Computed values

Crystal; Space group; System; Theory; Remark; Result
MgZn₃Se₄; P-43m; Ba_Zn defect, chemically ordered alloy; HSE06; -; "nearest-neighbour Ba–Se distance, charge state +1 2.95 Å; off-center displacement of Ba (charge state +1) 0.75 Å; nearest-neighbour Ba–Se distance, charge state 0 2.98 Å; off-center displacement of Ba (charge state 0) 0.10 Å"
2H-MoSe₂; P6₃/mmc; Ba_Mo defect; DD-RSH-CAM; this charge state isn't settled; "nearest-neighbour Ba–Se distance, charge state -3 2.88 Å; off-center displacement of Ba (charge state -3) 0.04 Å"